Calculated properties

1. thermal ALD of CuAl on Al/Cu-terminated η2-CuAl(001) (axes b < c < a) from Cu(acac)2, then Al(CH3)3, then H2, doses: 10 Pa for 2 s then 100 Pa for 10 s then 100 Pa for 10 s, with 5 s purges, acac: acetylacetonate: a mean-field microkinetic model on optB88-vdW//rev-vdW-DF2 (worse than guessing on published processes) (remark: this model missed its lab check; growth from the precursor alone may be false; the precursor already loosens a ligand as it lands; the model has no sink for the precursor's carbon, so any that stays limits growth; saturation is unsure, as dense layers rebuild the surface; no growth of CuAl, with solid Al2O3 favoured; that may be false, as this functional puts deposition too far uphill) net growth per cycle (GPC) of Al at 100 °C 0.00 atoms/nm², net growth per cycle (GPC) of Cu at 100 °C 0.00 atoms/nm², net growth per cycle (GPC) of Al at 200 °C -0.0056 atoms/nm², net growth per cycle (GPC) of Cu at 200 °C 0.00 atoms/nm²
2. zinc blende GaN co-doped with 12.5% Mg and 4.17% Mo on the cation sites, zero pressure, one Ga40Mg6Mo2N48 SQS: r²SCAN+rVV10 average volume per cation 23.23 Å³
3. the gas-phase protolysis ReCl5 + HCOOH → Re(HCOO)Cl4 + HCl: collision-limit rate theory on ωB97M-V//ωB97X-D3(BJ) (remark: this method missed its lab check on rates; no saddle was found, and the real rate may be far lower; strong spin-orbit coupling is left out) log10 k_∞ at 100 °C (upper limit, k_∞ in cm³ molecule⁻¹ s⁻¹) -10.0, log10 k_∞ at 200 °C (upper limit, k_∞ in cm³ molecule⁻¹ s⁻¹) -10.1, log10 k_∞ at 300 °C (upper limit, k_∞ in cm³ molecule⁻¹ s⁻¹) -10.2, log10 k_∞ at 400 °C (upper limit, k_∞ in cm³ molecule⁻¹ s⁻¹) -10.2
4. Si2H6/GaN(0001) with NH2 and NH3 on the top-layer Ga atoms in a 3:1 ratio, adsorbed without dissociation, 0.95/nm²: RPBE-D3//r²SCAN+rVV10 (remark: not checked against measurements; the slab has an unscreened polarization field) adsorption energy, defined as E(adsorbate/surface) − E(surface) − E(free adsorbate) -0.31 eV
5. α-cristobalite SiO2(101) surface with 4.9 single silanol groups per nm², C atom (in C3H9O4Si; bonded to 3 H and Si) of the adsorbed product of the step O-SiMe2(OMe)* + O3 → O-SiMe(OMe)(OOOMe)* (earlier: SiMe2(OMe)2 binds at O-H and loses OMe as MeOH), at a coverage of 0.61/nm²: PBEsol ΔSCF on r²SCAN+rVV10 geometries (remark: not checked against measurements; the product may have lower forms) core-level C 1s binding-energy shift (relative to C bonded to 3 H and Si in gaseous SiMe2(OMe)2) 0.35 eV
6. beta-Ga2O3 (space group C2/m), Zn on Ga's site next to interstitial Li, charge +2, spin 1, on the Ga site with 4 O at a mean 1.84 Å, about Cs symmetry, nucleus: Ga with 4 O at 1.83 to 1.86 Å, 3.25 Å from the atom with the most spin: DD-PBE0 on HSE06 geometries e²qQ/h for ⁶⁹Ga -18.5 MHz, local spin population from Voronoi analysis -0.004 electrons
7. phosphorus vacancy near the heterointerface of pseudomorphic In0.5Ga0.5P grown on GaAs(001), in the In0.5Ga0.5P, 3.5 Å away from interface 1, site bonded to 2 gallium and 2 indium atoms: TASK (remark: one site in one model; a metastable level in HSE06; includes a wider rearrangement of the stack; the same calculation in HSE06 missed its lab check) E(-1/-2) − E_V, with E_V of GaAs 1.34 eV
8. RhSi (space group P213, cubic), B20 structure, (001)[010] shear, other stresses relaxed: r²SCAN shear force per unit deformed area at 1.4% shear strain 1.44 GPa, shear force per unit deformed area at 3.5% shear strain 3.55 GPa, shear force per unit deformed area at 7% shear strain 6.86 GPa, shear force per unit deformed area at 10.5% shear strain 9.60 GPa, shear force per unit deformed area at 12.2% shear strain 10.6 GPa, shear force per unit deformed area at 14% shear strain 11.3 GPa